{"formula": "polar o-HfO₂ with 6.25% of the cations replaced by Mg and 3.12% of the O sites left vacant as compensation", "case": "epitaxially strained to the (001) plane of the polar phase at -2% biaxial strain, in its own lowest-energy orientation, single Hf₃₀Mg₂O₆₂ SQS", "xc": "HSE06 on r2SCAN+rVV10 geometries", "remark": "not checked against measurements", "ΔE relative to the polar Pca2_1 film [meV per formula unit]": -34.3}
{"formula": "the gas-phase oxidative addition Rh(MeCp) + Cl2 → Rh(MeCp)Cl2", "xc": "ωB97M-V//ωB97X-D3(BJ)", "remark": "this method missed its lab check on transition metals' reaction enthalpies", "enthalpy of reaction at 298 K [kJ mol⁻¹]": -429.3, "ΔG_r at 1 bar and 100 °C [kJ mol⁻¹]": -367.8, "ΔG_r at 1 bar and 200 °C [kJ mol⁻¹]": -350.6, "ΔG_r at 1 bar and 300 °C [kJ mol⁻¹]": -333.3, "ΔG_r at 1 bar and 400 °C [kJ mol⁻¹]": -316.1}